DFT (PBEsol) run on tetragonal ordered CaIn0.5Ga0.5As (space group P4mm, #99), at 3 GPa (remark: without LO-TO splitting) finished: highest phonon wavenumber at q = 0 (without LO–TO splitting) = 252 cm⁻¹
DFT (PBEsol) run on orthorhombic Rh2Ru (space group Immm, #71) finished: room-temperature resistivity = 7.5 μΩ-cm
DFT (PBEsol) run on rhombohedral RuPdF6 (space group R-3, #148), biaxially strained by -0.5% in the (0001) plane finished: calculated band gap = 0.00 eV
DFT (PBEsol) run on tetragonal magnesium germanium arsenide (space group I-42d, #122), at 3 GPa finished: lowest zone-centre optic mode frequency (negative when imaginary) = 52.59 cm⁻¹
rev-vdW-DF2 run on tetragonal CuPd2Sc3 (space group P4/mmm, #123) (remark: doubtful: the average over energy may be far from the value at the Fermi level itself, and can even change the other way) finished: density of electronic states g(E) within roughly 0.2 eV on either side of the Fermi level = 0.761 states/eV per atom
TPSS run on rhombohedral nickel trifluoride (space group R-3c, #167) finished: maximum local spin moment = 0.848 μ_B
r2SCAN meta-GGA run on tetragonal CdKPO4 (space group I-4, #82) finished: V/N = 17.9 Å^3/atom
PBEsol+DMFT run on tetragonal In6Ni (space group P4/mmm, #123) finished: largest screened d-shell local moment in the paramagnetic phase = 0.054 μ_B, max. d-shell μ_inst = 0.943 μ_B, quasiparticle mass renormalization = 1.075